{"formula": "AgNi₅Te₈", "sg": "I-4m2, tetragonal", "case": "neutral tellurium monovacancy (V_Te) (next to 1 Ag and 3 Ni), 28-site supercell", "xc": "r2SCAN", "average nearest-neighbor outward relaxation at the defect site [Å]": -0.589, "largest displacement of a host atom [Å]": 2.452}